Computed values

## rhombohedral AgCuF6 [R-3], +2.4% isotropic strain within the (11-20) plane
HISS results
remark: without LO-TO splitting
highest Γ-point phonon frequency: 604 cm-1

## Zr2SnPtS8 [P3m1]
r²SCAN+D3(BJ) results
remark: without LO-TO splitting
highest Γ-point phonon frequency: 366 cm-1